Computed values

| compound | system | functional | remark | result |
|---|---|---|---|---|
| protolytic equilibrium [Sn(C2O4)(H2O)2] ⇌ [Sn(C2O4)(OH)(H2O)]⁻ + H⁺ in aqueous medium | ligand, in any protonation state: oxalate | r2SCAN-D4/SMD//B3LYP-D4 with 12 explicit outer waters | the same calculation in ωB97M-V/SMD missed its lab check; the method's mean absolute error on like measurements is 2.6 log units | pKa at 25 °C 0.7 |
| protolytic equilibrium [Fe(C6H6O7)(H2O)3] ⇌ [Fe(C6H5O7)(H2O)3]⁻ + H⁺ in aqueous medium | ligand, in any protonation state: citrate | ωB97M-V/SMD//B3LYP-D4 with no outer waters and a literature proton hydration energy | this method missed its lab check; the method's mean absolute error on like measurements is 4.1 log units | pKa at 25 °C 2.7; standard Gibbs energy of reaction at 25 °C 15.4 kJ/mol |
| acid dissociation [Ta(HPO4)(OH)4(H2O)]⁻ ⇌ [TaO(HPO4)(OH)3(H2O)]²⁻ + H⁺ in aqueous solution | ligand, in any protonation state: phosphate | LC-ωPBE-D3(BJ)/SMD//B3LYP-D4 with no outer waters and a literature proton hydration energy | the same calculation in ωB97M-V/SMD missed its lab check; the method's mean absolute error on like measurements is 4.1 log units | pKa at 25 °C 8.1 |